Calculated properties

We ran r2SCAN and r2SCAN+rVV10 on monoclinic Cu2Ga2Te3S (C2, no. 5) and found that its highest LO frequency of the IR-active modes is 329 cm^-1.
When orthorhombic BaBe2(BO3)2 (Fddd, no. 70) is calculated with r2SCAN meta-GGA, the computed Eg is 6.26 eV.
When orthorhombic BaSbF5 (Pbcm, no. 57) is calculated with r2SCAN meta-GGA, the ε∞ is 2.47, the lattice contribution to the permittivity ε_latt is 5.24, the RI is 1.57, the birefringence magnitude is 0.048, the R (below Eg) is 0.050 and the electronic polarisability is 9.66 Å³ per formula unit.
When orthorhombic zirconium tin selenide ZrSnSe4 (Imm2, no. 44) is calculated with r2SCAN+rVV10 and r2SCAN, the averaged LO-phonon energy ELO is 18 meV.
We ran r2SCAN meta-GGA on orthorhombic copper magnesium oxide Cu2MgO3 (Pmmn, no. 59) and found that its maximum phonon frequency is 615 cm^-1, its highest Γ-point LO phonon wavenumber is 615 cm^-1, its arithmetic mean of the phonon frequencies is 333 cm^-1, its Debye temperature θD from the average phonon frequency is 639 K, its largest phonon band gap is 0 cm^-1 and its ZPVE is 61.9 meV per atom.
When monoclinic palladium phosphide PdP2 (C2/c, no. 15) (at 300 K) is calculated with r2SCAN meta-GGA, the κL is 41 W m-1 K-1, the lattice thermal conductivity κl in the absence of isotopic disorder is 44 W m-1 K-1, the lattice thermal conductivity at a grain size of 100 nm is 16 W m-1 K-1, the lattice component of thermal diffusivity is 20 mm²/s, the volumetric specific heat at constant volume is 2.07 MJ/(m³ K) and the heat-capacity-weighted mean anharmonic linewidth relative to frequency (%) is 0.33.
We ran r2SCAN+SOC on holes in PbTe (P63/mmc) (remark: The undoped crystal's own electrons and holes change the coefficient by 10 μV/K or more up to 10²⁰ per cm³ at 300 K, up to 10²¹ at 600 K and up to 10²¹ at 900 K, and the second set's often at heavier doping and lower temperature too. Those values hang on the overlap, and on giving electrons and holes the same relaxation time. r2SCAN can close a real gap. HSE06 gives these bands no gap) and found that its thermoelectric power at 600 K and a carrier density of 1e+18 cm⁻³ is 8 μV/K, its thermoelectric power at 600 K and a carrier density of 1e+19 cm⁻³ is 15 μV/K, its thermoelectric power at 600 K and a carrier density of 1e+20 cm⁻³ is 73 μV/K and its thermoelectric power at 600 K and a carrier density of 1e+21 cm⁻³ is 116 μV/K.
We ran r2SCAN+SOC on electrons in Al2BiSb (I-42d) (remark: The undoped crystal's own electrons and holes change the coefficient by 10 μV/K or more up to 10¹⁸ per cm³ at 900 K, and the second set's often at heavier doping and lower temperature too. Those values hang on the gap, and on giving electrons and holes the same relaxation time. r2SCAN usually makes a gap too narrow. HSE06 gives these bands a gap of 0.86 eV) and found that its thermoelectric power at 300 K and a carrier density of 1e+18 cm⁻³ is -249 μV/K, its thermoelectric power at 300 K and a carrier density of 1e+19 cm⁻³ is -193 μV/K, its thermoelectric power at 300 K and a carrier density of 1e+20 cm⁻³ is -121 μV/K and its thermoelectric power at 300 K and a carrier density of 1e+21 cm⁻³ is -44 μV/K.
When Cu2HgI4 (P-42m) is calculated with r2SCAN+rVV10 and r2SCAN, the directionally averaged high-frequency permittivity is 6.58.
We ran r2SCAN meta-GGA on trigonal Zn2SeS (P3m1, no. 156) (at 600 K) and found that its κL is 7.6 W m-1 K-1, its lattice thermal conductivity κl in the absence of isotopic disorder is 7.8 W m-1 K-1, its lattice thermal conductivity at a grain size of 100 nm is 3.9 W m-1 K-1, its lattice component of thermal diffusivity is 4.0 mm²/s, its volumetric specific heat at constant volume is 1.92 MJ/(m³ K) and its heat-capacity-weighted mean anharmonic linewidth relative to frequency (%) is 3.9.
When trigonal silver platinum iridium oxide AgPtIrO6 (P-31c, no. 163) (at 600 K) is calculated with r2SCAN meta-GGA (remark: metallic, and in good metals electrons carry most of the heat; the lattice part leaves out scattering by electrons, so may be too high), the grain-interior phonon thermal conductivity parallel to a at 100 nm grain size is 4.8 W m-1 K-1, the b-axis lattice thermal conductivity of a single 100 nm grain is 4.8 W m-1 K-1 and the κL along c in a single 100 nm grain is 1.4 W m-1 K-1.
We ran r2SCAN+U on monoclinic rubidium manganese fluoride RbMnF4 (P21/c, no. 14) (remark: without LO-TO splitting) and found that its highest optical phonon frequency at Γ is 626 cm^-1.
We ran r2SCAN meta-GGA on tetragonal lanthanum silver copper fluoride LaAgCu2F8 (I-4, no. 82) (remark: has imaginary modes) and found that its softest phonon mode frequency (negative if unstable) is -24 cm^-1, its maximum phonon frequency is 543 cm^-1 and its highest Γ-point LO phonon wavenumber is 542 cm^-1.
We ran HSE06+SOC on electrons in LuHCl (R-3m) and found that its thermoelectric power at 900 K and a carrier density of 1e+18 cm⁻³ is -32 μV/K, its thermoelectric power at 900 K and a carrier density of 1e+19 cm⁻³ is -32 μV/K, its thermoelectric power at 900 K and a carrier density of 1e+20 cm⁻³ is -35 μV/K and its thermoelectric power at 900 K and a carrier density of 1e+21 cm⁻³ is -46 μV/K.
When monoclinic La2P3N7 (C2/c, no. 15) is calculated with r2SCAN meta-GGA, the rms displacement of N along the a axis at 298 K is 0.069 Å, the root mean square displacement (RMSD) of N along the crystallographic b axis at 298 K is 0.065 Å and the N c-axis RMS displacement at 298 K is 0.068 Å.
When half-Heusler LiMgBi is calculated with r2SCAN+rVV10 and r2SCAN, the largest longitudinal component of the piezoelectric stress tensor in any direction is 0.04 C/m², the largest longitudinal piezoelectric modulus d is 0.7 pC/N, the maximum shear piezoelectric response d_shear is 1.1 pC/N, the abs(dh) is 0.0 pC/N, the effective g33 along the optimum direction is 5.1 mV m/N and the maximum k_t² is 0.0 %.
When orthorhombic barium antimonide Ba5Sb4 (Cmce, no. 64) is calculated with r2SCAN and r2SCAN+rVV10, the highest LO frequency of the IR-active modes is 134 cm^-1.
We ran r2SCAN meta-GGA on SrCu3O4 (Cmmm) (remark: without LO-TO splitting) and found that its highest optical phonon frequency at Γ is 603 cm^-1.
When orthorhombic barium bismuth aluminum selenide Ba2BiAlSe5 (Cmc21, no. 36) is calculated with r2SCAN+rVV10 and r2SCAN, the largest longitudinal component of the piezoelectric stress tensor in any direction is 0.20 C/m², the largest longitudinal piezoelectric modulus d is 8.8 pC/N, the maximum shear piezoelectric response d_shear is 14.7 pC/N, the abs(dh) is 2.4 pC/N, the effective g33 along the optimum direction is 65.2 mV m/N and the maximum k_t² is 0.2 %.
We ran r2SCAN meta-GGA on tetragonal Na4OI2 (I4/mmm, no. 139) and found that its √⟨u²⟩ per Cartesian component for Na at 298 K is 0.148 Å, its √⟨u²⟩ per Cartesian component for O at 298 K is 0.113 Å and its √⟨u²⟩ per Cartesian component for I at 298 K is 0.137 Å.
We ran r2SCAN meta-GGA on LaGeBO5 stillwellite (P31, no. 144) (remark: signs depend on the cell's orientation) and found that its NLO coefficient d11 is 0.94 pm/V, its NLO coefficient d33 is -0.92 pm/V, its NLO coefficient d31 is 0.55 pm/V and its NLO coefficient d22 is 0.49 pm/V.
We ran r2SCAN meta-GGA on Ba2CaWN4 (Fddd) and found that its hole–LO-phonon Fröhlich coupling αh is 3.21, its hole polaron stabilization energy is 119 meV, its polaron-renormalised hole mass is 2.5 m0 and its averaged LO-phonon energy ELO is 36 meV.
We ran r2SCAN meta-GGA on γ-SnF2 and found that its axial strain εa (%) at a volume strain of 1% is 0.25 and its Δc/c (%) per 1% ΔV/V is 0.50.
When monoclinic magnesium iron chromium oxide MgFeCr4O8 (Cm, no. 8) is calculated with r2SCAN+U (remark: without LO-TO splitting), the highest optical phonon frequency at Γ is 683 cm^-1.